Calculated properties

Crystal & Space group & Case & Functional & Remark & Smallest-magnitude principal value of the ²⁹Si hyperfine tensor [MHz] & ²⁹Si A-tensor principal component of second-largest magnitude [MHz] & ²⁹Si HF tensor principal value A_ii (largest in magnitude) [MHz] \\
\hline
4H-SiC & P63mc & Ga on Si's site next to a vacancy of C, 4H polytype, charge 0, spin 1/2, on the hexagonal site of Si and the quasi-cubic site of C, about Cs symmetry, nucleus: Si with 4 C at 1.88 to 1.89 Å, 3.03 Å from the atom with the most spin, mean of 2 alike & HSE06 & the isotropic part lacks core polarization & -20.8 & -21.0 & -29.4 \\
zinc-blende GaAs & F-43m & Ga on As's site next to Si on As's site, charge 0, spin 1/2, about C1 symmetry, nucleus: Si with 4 Ga at 2.36 to 2.45 Å, part of the defect, 4.09 Å from the atom with the most spin & HSE06 & sensitive to the k-mesh; the isotropic part lacks core polarization & 0.76 & 1.28 & -2.72 \\
diamond cubic Si & Fd-3m & Au on Si's site next to Ga on Si's site, charge +1, spin 1/2, about Cs symmetry, nucleus: Si with 4 Si at 2.35 to 2.36 Å, 3.75 Å from the atom with the most spin, mean of 2 alike & HSE06 & the isotropic part lacks core polarization & -9.53 & -10.0 & -23.3 \\
zincblende SiGe & - & point defect Cr_i, an ordered alloy, charge +1, spin 5/2, about Td symmetry, nucleus: Si with 4 Ge at 2.39 to 2.47 Å and 1 Cr at 2.51 Å, 2.51 Å from the atom with the most spin, mean of 4 alike & HSE06 & the isotropic part lacks core polarization & 8.45 & 8.45 & 9.70 \\
α-quartz silica & - & B_Si–Li_i pair, charge -1, spin 1/2, about C1 symmetry, nucleus: Si with 4 O at 1.66 to 1.75 Å and 1 Li at 2.60 Å, with the most spin & HSE06 & this charge is never the stable one; the isotropic part lacks core polarization & -698 & -706 & -806 \\
hafnium silicate (HfSiO4) & #141 & P_Si–V_Si pair, charge 0, spin 1/2, about C1 symmetry, nucleus: Si with 4 O at 1.62 to 1.63 Å, 2.9 Å from the atom with the most spin & HSE06 & the isotropic part lacks core polarization & 0.31 & 0.34 & -1.19 \\
Si2N2O & Cmc21 & vanadium (V, which isn't a vacancy) on Si's site, charge -2, spin 3/2, about C1 symmetry, nucleus: Si with 1 O at 1.65 Å and 3 N at 1.65 to 1.76 Å, 2.99 Å from the atom with the most spin & HSE06 & the isotropic part lacks core polarization & -7.60 & -8.22 & -8.92 \\
monoclinic ZrO2 & P21/c & Ca on Zr's site next to Si on Zr's site, charge -1, spin 1/2, about C1 symmetry, nucleus: Si with 4 O at 1.62 to 1.69 Å, part of the defect, 3.0 Å from the atom with the most spin & HSE06 & this charge is never the stable one; the isotropic part lacks core polarization & 11.1 & 12.0 & 12.6 \\
beta-Si3N4 & P63/m & O on N's site next to Si on N's site, charge -1, spin 1/2, on the N site with 3 Si at a mean 1.74 Å and the N site with 3 Si at a mean 1.74 Å, about C1 symmetry, nucleus: Si with 1 O at 1.66 Å, 2 N at 1.73 to 1.75 Å and 1 Si at 2.17 Å, 3.22 Å from the atom with the most spin & HSE06 & the isotropic part lacks core polarization & -24.6 & -26.2 & -36.2 \\
ZrSiO4 & I41/amd & vacancy of O next to a vacancy of O, charge +1, spin 1/2, about C2v symmetry, nucleus: Si with 4 O at 1.63 to 1.65 Å, 5.47 Å from the atom with the most spin, mean of 2 alike & HSE06 & the isotropic part lacks core polarization & -10.8 & -10.9 & -12.2 \\